Calculated properties

Q: What does DFT (PBEsol) give for the Au₂Ca₅ (001) surface (C2/c, monoclinic) (slab thickness = 3.8 Å)?
A: The surface energy is 0.65 J/m2.

Task: estimate the HSE06 hybrid DFT result for Nb substituting for Ca in CaCu2O3 (Pmmn) (1 in 8).
Answer: density of states within about 0.4 eV of the Fermi level 0.183 states/eV per atom

Task: estimate the r²SCAN+rVV10 result for Mg substituting for Si in SiO2 (I-42d) (1 in 16).
Answer: net spin moment of the cell 2 μB and largest spin moment on one atom 0.376 μB

Task: estimate the r2SCAN meta-GGA result for Ga₂ScYLa (F222, orthorhombic).
Answer: density of states within about 0.4 eV of the Fermi level 0.888 states/eV per atom and energy of mixing from LaSc2Ga2 and LaY2Ga2 in the I4/mmm structure 10.05 meV/atom

Task: estimate the HSE06 hybrid DFT result for the (100) surface of Fe7Si (I4/mmm) (3.9 Å film).
Answer: calculated band gap 0.00 eV

Q: What does r2SCAN meta-GGA give for a neutral vacant Sc site (VSc) in Ga₂Ni₄TiSc (P6̄m2, hexagonal) (periodic cell with 32 atoms)?
A: The density of states within about 0.4 eV of the Fermi level is 0.682 states/eV per atom.

Task: estimate the DFT-LDA result for a film, in (100) orientation, of AlRu₄Ti₃ (film thickness ~9 Å, {110}-oriented with respect to the parent cubic axes).
Answer: density of states within about 0.2 eV of the Fermi level 0.689 states/eV per atom

Task: estimate the r2SCAN meta-GGA result for substitutional vanadium on the Mo site (site 2 of 4) in Mo₇Ti (P4/mmm, tetragonal) (1 out of 28).
Answer: density of states within about 0.4 eV of the Fermi level 0.543 states/eV per atom

Task: estimate the HSE06 hybrid DFT result for a film, in (0001) orientation, of AcAt₃ (around 12 angstroms thick, outermost astatine swapped out for chlorine).
Answer: calculated smallest direct gap 2.856 eV

Q: What does DFT (PBEsol) give for substitutional Bi on the Sn site (BiSn) in SnTl₂MgS₄ (I4̄2m, tetragonal) (1 out of 4)?
A: The substitution energy is 1.59 eV.

Q: What does DFT (PBEsol) give for a neutral vacant Nb site (VNb) in NbTiHf₃N₅ (R3m, rhombohedral) (pure-element reservoirs, 40-atom supercell) (remark: doubtful)?
A: The defect formation energy is 1.46 eV.

Task: estimate the DFT (PBEsol) result for BiNi₄Zr₃AsSb₂ (I222, orthorhombic).
Answer: energy of mixing from Zr3Ni4Bi2Sb2 and Zr3Ni4As2Sb2 in the I-42m structure 10.39 meV/atom